Computed values

* Gd2CoGa4Al4 (space group P4/mmm): DFT-PBE E_f -0.43 eV per atom
* rutile (TiO2), under biaxial strain of +1% in the (001) plane, other dimensions fixed: revPBE min. optical phonon freq. at Γ (imag. as negative) -169.4 cm⁻¹, direction-averaged optical dielectric constant 7.787, zero-frequency electronic refractive index (directional average) 2.791; vs experimental value: unstrained TiO2 (rutile, P42/mnm): electronic permittivity 7, refractive index 2.58 (single crystal, at 633 nm)
* vacancy-ordered double perovskite Rb2SnCl6, +1.5% uniaxial strain parallel to [110]: DFT-r2SCAN (remark: doubtful) mh* (harmonic average over directions) 1.581 m_e
* Fe3Pd (space group R-3m): DFT (LDA) density 9.510 g cm⁻³, average nearest-neighbor distance 2.489 angstrom, lattice constant a 8.121 angstrom, lattice parameter c 2.512 angstrom, Pd-site bond length averaged over the 8 nearest neighbours 2.495 angstrom